First-principles data

Task: estimate the SevenNet-l3i5 (machine-learned potential) result for Se substituting for Te in La4SbAs2Te (P2/m) (1 in 4).
Answer: substitutional energy -0.7 eV

Q: What does OFR2 give for Na_{Ca} in calcium lanthanum aluminum silicide CaLaAl₂Si₂ (P3̄m1, No. 164) (1/4 substitution)?
A: The substitutional energy is 1.5 eV.